Simulation summary

At the DFT (PBEsol) level, niobium monoselenide (P-6m2, no. 187) shows a volume per atom of 17.3 A^3/atom.

According to r²SCAN+rVV10, Ba3Hg10In (Immm) has a net spin moment of 0.00 μB/atom.

According to DFT (r2SCAN), LuBi(PO₄)₂ (P3₂21, no. 154) has a net spin moment of 0.00 μB/atom.

At the DFT (r2SCAN) level, SrHgTl₂ (Cmcm, no. 63) shows an integrated solar absorptance A_sol of an optically flat surface of 30 %, a LSPR quality factor −ε′/ε″ (λ = 532 nm) of 0.89, a 532 nm reflectivity of 70 %, a T_vis (daylight, 10 nm thick film) of 29 % and a difference in reflectivity between polarization directions at a wavelength of 532 nm of 23 points.

According to r²SCAN, static, by perturbation theory, CaGeO₂(OH)₂ (Fdd2, no. 43) has a powder average of the second-order non-linear coefficient d at zero frequency of 0.38 pm/V and a largest static nonlinear optical coefficient d for parallel polarisations of 0.55 pm/V.

According to DFT (r2SCAN), KScS₂ (R-3m, no. 166) has a calculated Eg of 2.13 eV.

According to r²SCAN with spin-orbit coupling, Pb₂AlTaO₆ (Fm-3m, no. 225) has a VBM spin splitting (r2SCAN) of 0.000 meV, a valence-band-edge Rashba constant calculated with r²SCAN of 0.00 eV Å, a CB-edge spin splitting Δc from r2SCAN of 0.000 meV, a r2SCAN Rashba coefficient αR at the CBM of 0.00 eV Å and a valley splitting at the valence band maximum (r2SCAN) of 0.000 meV.

At the DFT (PBEsol) level, hexagonal rhenium diboride (P6₃/mmc, no. 194) shows an isochoric thermal pressure coefficient γV at 300 K calculated with PBEsol of 3.93 MPa/K.

At the DFT (r2SCAN) level, matlockite lead chlorofluoride shows an electronic contribution to the dielectric constant of 4.29, a lowest optical phonon frequency of 43 cm^-1 and a highest optical phonon frequency for q → 0 including the nonanalytic term of 353 cm^-1.

At the DFT (r2SCAN) level, LaAgNb₄O₁₂ (Pmc2₁, no. 26) shows a net spin moment of 0.00 μB/atom.

According to DFT (r2SCAN), ThPd₂Ge₂ (I4/mmm, no. 139) has an E_f of -0.84 eV atom⁻¹.

According to hybrid DFT (HSE06), K2ZnO2 (Ibam) has a calculated Eg of 3.71 eV.